Calculated properties

PBEsol (partly with r²SCAN force constants) + T-matrix and Boltzmann transport run on alpha-Al2O3 (R-3c), Ta on Al's site, neutral, 2 unpaired electrons, 1e20 defects/cm³, 300 K, relaxation-time approximation (remark: the same calculation in r2SCAN missed its lab check; leaves out scattering by the defect's spin or reorientation; may not be converged in the phonon mesh; sensitive to a small gap between the defect's levels) finished: phonon frequency at 50% cumulative lattice thermal conductivity = 5.3 THz, mean free path below which phonons carry 50% of the heat = 21 nm
HSE06 (partly with r²SCAN force constants) + T-matrix and Boltzmann transport run on cubic In2O3, point defect Co(In), S6-symmetric In site, charge +1, 1 unpaired electron, free-carrier scattering excluded, 1×10²⁰ defects cm⁻³, 300 K, RTA (remark: the same calculation in r2SCAN missed its lab check on dopants that give free carriers; the defect's scattering is probably a little low; leaves out scattering by the defect's spin or reorientation; the change in the bonds probably reaches beyond the atoms calculated) finished: phonon frequency at 50% cumulative lattice thermal conductivity = 1.5 THz, mean free path below which phonons carry 50% of the heat = 120 nm